First-principles data

[r2SCAN with semicore states] amorphous 1:1:4 indium-gallium-zinc oxide, O atom (bonded to 1 In, 1 Ga and 1 Zn at 1.82 to 2.14 Å), quenched sample no. 1, free of defects (remark: such values missed their lab check; a learned potential made the glass): quadrupole coupling C_Q of ¹⁷O = -3.47 MHz
[DFT (r2SCAN)] polar orthorhombic (Pca21) ZrO2 with Gd on 12.5% of the cation sites and compensating vacancies on 3.12% of the O sites, stress-free, one quasi-random Zr28Gd4O62 cell, single domain, axis 1 the long one and 3 along the polarization as counted from fluorite (remark: not checked against measurements; a more distorted form of the stress-free polar phase is lower): elastic constant C44 = 69 GPa, elastic constant C55 = 63 GPa, elastic constant C66 = 94 GPa
[rev-vdW-DF2//r2SCAN+rVV10] bare TiN(100) surface, bis(ethylcyclopentadienyl)ruthenium adsorbed on a full inhibitor layer of trimethoxy(propyl)silane (bound by Si(nPr)(OMe)3 → SiC5H13O2* + CH3O*; 1.7 per nm²), less one molecule per cell,, simulation cell cross-section 1.78 nm² (remark: not checked against measurements; its electronic state is in doubt): molecular adsorption energy (negative if bound) = -0.83 eV
[optB88-vdW//r2SCAN+rVV10] Cu2O(100) with 5.6 bridging OH per nm² (a model of copper's native oxide), HfCl4 adsorbed on a full inhibitor layer of bis(dimethylamino)dimethylsilane (bound by SiMe2(NMe2)2 + H* → SiC4H12N* + C2H7N; 1.4 per nm²), 1.43 nm² cell (remark: not checked against measurements): molecular adsorption energy (negative if bound) = -1.44 eV
[r2SCAN+rVV10] chlorinated m-HfO2(-111), Cl areal density 9.2 × 10¹⁴ cm⁻², reaction Hf* + 4 Cl* + 2 H2(g) → Hf vacancy + HfH2Cl2(g) + 2 HCl(g) at a top Hf atom (originally bonded to 4 O and 3 Cl), 1.31 nm^2 surface supercell (remark: this method missed its lab check on which materials etch; includes the strain of a crowded layer; may include a rearrangement of the surface): overall reaction energy per atom removed = 5.75 eV
[r2SCAN+rVV10] Hf(MeCp)2Me(OMe) adsorbed on amorphous SiO2 with 4.1 Si-CH3 per nm², coverage 0.69 per nm², intact (remark: one small patch, and a learned potential made the glass): net Bader charge on the adsorbate = 0.01 e, vacuum level shift on adsorption = 0.36 eV
[hybrid DFT (HSE06)] wurtzite Zn0.67Mg0.33O with Y on 4.17% of the cation sites and compensating vacancies on 2.08% of the cation sites, stress-free, one quasi-random Zn29Mg16Y2O48 cell (remark: not checked against measurements): longitudinal sound speed along c at open circuit = 6.48 km/s
[CCSD(T)//PBE0-D3(BJ)] gas-phase reaction GeMe(OH)3 → Ge(OH)3 + Me: bond dissociation enthalpy at 298 K = 350.5 kJ/mol